MnFeCo₃Ni₃ (space group P4mm, no. 99); MACE-MPA-0 (machine-learned potential); formation energy from the elements -0.03 eV atom⁻¹
RbLaV2O6 (space group Fm-3m); DFT (LDA) (remark: doubtful: it includes the strain energy of another functional's geometry); formation energy from the elements -2.91 eV atom⁻¹
TaW3S5Te3 (space group Pm); MACE-MPA-0 (machine-learned potential) (remark: doubtful: it includes the strain energy of another functional's geometry); formation energy from the elements -0.56 eV atom⁻¹
Sc₂O₂Se (space group Immm, no. 71); MS-PBEl; formation energy from the elements -2.97 eV atom⁻¹
Pd₃Pt₃Ge₈ (space group P2/m, no. 10), 100% unlike-species pairs, P2/m ordering; DFT-r2SCAN; formation energy from the elements -0.32 eV atom⁻¹
Sr2TeI2 (space group R-3m); PBEsol+D3(BJ); formation energy from the elements -1.96 eV atom⁻¹
AlB₄N₅ (space group Imm2, no. 44); SCAN (remark: doubtful: it includes the strain energy of another functional's geometry); formation energy from the elements -1.26 eV atom⁻¹
Pb₅S₂SeTe₂ (space group I4mm, no. 107); BLYP (remark: doubtful: it includes the strain energy of another functional's geometry); formation energy from the elements -0.52 eV atom⁻¹